Within RPBE//rev-vdW-DF2, CH₂CCCHCHC(ads) → CHCCCHCHC(ads) + H(ads) on IrAl(110) with mixed Al/Ir termination is found to have a barrier height from the adsorbed reactant to the transition state of 1.35 eV.

Within r2SCAN, the aluminum recoil atom in alumina (Al₂O₃) (corundum structure, bonded to 6 O, 190-atom cell at 0 K, kicked about 3° off the line of one of its bonds, away from that neighbour, 14° from pointing at a bonded neighbour, 61° from the c axis, on a line that passes 0.5 Å from the O atom 1.9 Å ahead, one trajectory after a recoil of 29.7 eV) (remark: not checked against measurements) is found to have a highest potential energy of any trajectory frame, referenced to the ideal crystal of 23.86 eV.

Within r2SCAN, BaTiO3 in P4mm (tetragonal perovskite structure, in shear on (001) along [010], other stresses relaxed) (remark: in r2SCAN the structure is unstable, or nearly so, even before it's strained) is found to have a volume strain εV under 1.4% applied shear strain of 0.4 %, a volume strain εV under 1.92% applied shear strain of 0.5 %, a volume strain εV under 2.4% applied shear strain of 0.6 %, a volume strain εV under 3.5% applied shear strain of 0.7 %, a volume strain εV under 7% applied shear strain of 1.6 % and a volume strain εV under 10.5% applied shear strain of 3.1 %.

Within LAK on r2SCAN geometries, a Ga atom (bonded to 4 O at 1.84 to 1.88 Å) in non-crystalline InGaZnO₄ (defect-free, quenched sample 5) (remark: such values missed their lab check; a learned potential made the glass) is found to have a gallium-71 quadrupolar coupling C_Q of 8.9 MHz.

BaCuSn₂ in Cmcm, #63 (r2SCAN structure, axes c < a < b) was studied in LAK, where its ballistic conductance per unit area across the (001) plane equals 0.449 ×10¹⁵ S/m², its ballistic conductance per unit area across the (100) plane equals 0.434 ×10¹⁵ S/m², its ballistic conductance per unit area across the (010) plane equals 0.208 ×10¹⁵ S/m², its ballistic conductance per unit area across the (110) plane equals 0.432 ×10¹⁵ S/m², its ballistic conductance per unit area across the (101) plane equals 0.410 ×10¹⁵ S/m² and its ballistic conductance per unit area across the (011) plane equals 0.443 ×10¹⁵ S/m².

Within PBEsol + Landauer transport, interstitial C at the asymmetric 52.2° grain boundary (3 -4 0)/(2 -11 10) (Σ75) in bcc Mo (site ranked 11 of 140 from the most stable by a learned potential, 0.67 solute atoms per nm²) (remark: the same calculation in r2SCAN missed its lab check on pure metals' clean boundaries) is found to have an impurity-induced excess boundary resistance (resistance × area) of 0.038 fΩ m², an area-specific resistance of 0.944 fΩ m², an average electron reflection coefficient, incident from the (3 -4 0) grain of 53.8 %, an average electron reflection coefficient, incident from the (2 -11 10) grain of 53.1 % and a G/A (Landauer) of 0.5662 ×10¹⁵ S/m².

the gas-phase reaction TeEt2 + H2O → TeEt(OH) + C2H6 was studied in transition-state theory on CCSD(T)//PBE0-D3(BJ) (remark: not checked against measurements; the barrier from the reactants' complex may be much higher), where its log10 of the rate per molecule in s⁻¹ at a co-reactant partial pressure of 100 Pa and 200 °C equals -27.6, its log10 of the rate per molecule in s⁻¹ at a co-reactant partial pressure of 100 Pa and 300 °C equals -22.2 and its log10 of the rate per molecule in s⁻¹ at a co-reactant partial pressure of 100 Pa and 400 °C equals -18.5.

nitrogen vacancy near the SiO₂/GaN(1-100) interface (1.8 Å into the GaN from interface 2, at a site bonded to 4 Ga) was studied in HSE06 (remark: one site in one model; the defect moves or rebonds away from this site; a charge may be bound only by the small cell; this method missed its lab check), where its optical (vertical) defect level for charge +2 → +1, referenced to the valence band edge of GaN equals 1.82 eV, its E_relax after vertical transition (+2 → +1) equals 1.42 eV and its 1D configuration coordinate offset ΔQ, charge states +2/+1 equals 2.5 amu^½ Å.

Within r2SCAN+rVV10, the reaction N-AlMe2* + NH3 + NH3 → N-AlMe(NH2)* + CH4 + NH3 (co-reactant's ligand exchange; following N-H* + AlMe3 → N-AlMe2* + CH4; the grafted Al is bonded to one N and two NH2 of the surface) on β-Si₃N₄(0001) terminated with 6.0 NH₂ and 6.0 NH groups per nm² (1.50 nm² cell) is found to have a transition-state interatomic distance of the H–N bond made in the reaction of 1.02 Å, a transition-state interatomic distance of the H–C bond made in the reaction of 1.37 Å, a transition-state interatomic distance of the Al–N bond made in the reaction of 1.81 Å, a TS bond length of the shorter of the two N–H bonds that are cleaved of 1.37 Å, a TS bond length of the longer of the two N–H bonds that are cleaved of 2.39 Å and a d(Al–C) at the TS (bond cleaved) of 2.17 Å.

the aqueous-phase reaction of H2O with SiF₃-Si(SiH₃)₃ (Si cluster model) that breaks the Si-Si bond (3 further explicit waters, in pure water, associative path) was studied in r2SCAN-D4/SMD//B3LYP-D4 (remark: this method missed its lab check), where its product-complex free energy at 25 °C, referenced to the free reactants equals -81.8 kJ/mol.

Within rev-vdW-DF2, the reaction Ru(Me-amd)(CO)2* → Ru(CO)2* + Me-amd* on Ru(10-11) (Me-amd: N,N'-dimethylacetamidinate) (remark: this method puts whole depositions too far uphill) is found to have an energy change of the surface reaction, each species adsorbed on its own of -0.47 eV.

gaseous InBr3(py) (py: pyridine) was studied in PBE0-D3(BJ), where its distance from the central In to the ligand Br atom equals 2.473 Å, its distance from the central In to the ligand N atom equals 2.266 Å, its partial charge on the central In from IAO population analysis equals 0.78 e and its Bader charge of the central In atom equals 1.50 e.

Within HSE06 + transition-state theory with r2SCAN prefactors, hydrogen interstitial (H_i) in a-In-Ga-Zn-O with In:Ga:Zn = 1:2:1 (171-atom sample no. 1) (remark: a learned potential made the glass; the activation energy is too high, to judge by measurements) is found to have a log10(D [cm²/s]) (q = +1, T = 100 °C) of -19.2, a log10(D [cm²/s]) (q = +1, T = 200 °C) of -15.3, a log10(D [cm²/s]) (q = +1, T = 300 °C) of -12.8 and a log10(D [cm²/s]) (q = +1, T = 400 °C) of -11.1.

AlBr₂Cl(ads) → AlBr₂(ads) + Cl(ads) on Al-terminated Al₃Ti(110) was studied in rev-vdW-DF2, where its r(Al···Cl) of the scissile bond in the transition structure equals 3.10 Å, its ν_imag of the transition state (magnitude, slab frozen) equals 69 cm^-1, its net QTAIM charge on the adsorbate in the transition state equals -1.48 e and its E_ZPE(TS) − E_ZPE(IS) equals -0.01 eV.

an isolated pair of neutral Al and Cs atoms (lowest electronic state found, positive if the Cs end is positive) was studied in scalar-relativistic r2SCAN, where its dipole moment function μ(R) at R = 1.2 Å equals 4.96 D, its dipole moment function μ(R) at R = 1.3 Å equals 4.98 D, its dipole moment function μ(R) at R = 1.4 Å equals 5.19 D, its dipole moment function μ(R) at R = 1.5 Å equals 5.50 D, its dipole moment function μ(R) at R = 1.6 Å equals 5.83 D and its dipole moment function μ(R) at R = 1.8 Å equals 6.34 D.

Within ωB97M-V//r2SCAN+rVV10, the reaction Sc* + F* + HCl(g) → ScCl* + HF(g) at a top Sc atom (originally bonded to 6 F) on hexacoordinate site on the (100) face of ScF₃ (1.62 nm² cell) (remark: not checked against measurements) is found to have a ligand-uptake reaction energy of -0.02 eV.

gaseous Se(OH)(OMe) (name: hydroxo(methoxo)selenium) was studied in PBE0-D3(BJ)//ωB97X-D3(BJ) (remark: not checked against measurements), where its vertical ionization potential equals 8.82 eV, its adiabatic ionisation potential (AIP) equals 8.36 eV, its adiabatic electron affinity (AEA) equals 0.80 eV and its E(neutral) − E(anion) at the anion's equilibrium geometry equals 2.61 eV.

the WF₆ + cyclo-(CH₂SiH₂CH₂SiH₂) → W(CH₂SiH₂CH₂SiH₂F)F₅ transition state (gas phase) (singlet path; second reactant: a molecular model of a carbosilane ring of two Si; surface modeled: a low-k organosilicate) was studied in ωB97X-D3(BJ), where its r_W–F (breaking bond) equals 2.03 Å, its W-F Mayer bond order (breaking bond) equals 0.59, its r_Si–C (breaking bond) equals 2.09 Å, its Si-C Mayer bond order (breaking bond) equals 0.66, its forming W–C bond length equals 2.36 Å and its Mayer bond order of the forming W-C bond equals 0.60.

Within r2SCAN+SOC + Boltzmann transport with a constant mean free path, Y₂RhSi₃ in P6₃/mmc, #194 (r2SCAN structure) (remark: the same calculation in r2SCAN missed its lab check) is found to have a nH(295 K) from the magnitude of the mean Hall coefficient of 0.803 ×10²² cm⁻³ and a μH/λ at 295 K (mean free path λ in nm) of 2.52 cm2/V·s.

The Reᵢ defect in silicon (Si) (charge 0, spin 1/2, about D2 symmetry, nucleus: Re with 10 Si at 2.45 to 2.73 Å, part of the defect and with the most spin) was studied in HSE06 (remark: transition-metal guests' couplings missed their lab check; sensitive to the k-mesh; the orbital term is left out, and may be large), where its isotropic ¹⁸⁷Re hyperfine coupling a equals -70.1 MHz and its axial ¹⁸⁷Re hyperfine coupling b (A∥ = a + 2b) equals -65.3 MHz.

Within a collision-limit estimate on ωB97M-V//PBE0-D3(BJ) with Lindemann falloff, the gas-phase reaction AlH2Cl → AlHCl + H (remark: not checked against measurements) is found to have a log k upper limit (base 10, k in s⁻¹) at 300 °C and 100 Pa N₂ of -20.1.

O₃ on an a-SiO₂ surface with an OH density of 4.1 nm⁻² (coverage 0.69 per nm², intact) was studied in r2SCAN+rVV10 (remark: one small patch, and a learned potential made the glass; the surface is metastable, as it has a lower form), where its minimum H-bond length, surface O-H···O (H···acceptor distance) equals 2.08 Å and its largest O-O bond length change upon adsorption equals 0.010 Å.

hydrolytic Si–O bond scission by H₃O⁺ in aqueous acid for silicon oxynitride modeled as the Si(NH₂)(OH)₂-OSiH₃ cluster (3 further explicit waters, etchant at 1 mol/L, an alternative to the lowest path found, associative path) was studied in DLPNO-CCSD(T)/CBS//B3LYP-D4 plus ωB97M-V/SMD solvation (remark: this method missed its lab check), where its Gibbs free energy barrier at 25 °C (largest rise from the reactants or any preceding minimum) equals 40.5 kJ/mol.

Within HSE06, LuRh₃B₂ in P6/mmm, #191 (r2SCAN structure) is found to have an a-axis ρ₀λ figure of merit in the constant-mean-free-path approximation of 31.1 ×10⁻¹⁶ Ω m², a c-axis ρ₀λ figure of merit in the constant-mean-free-path approximation of 5.69 ×10⁻¹⁶ Ω m² and a ρλ (constant λ, from direction-averaged σ) of 12.5 ×10⁻¹⁶ Ω m².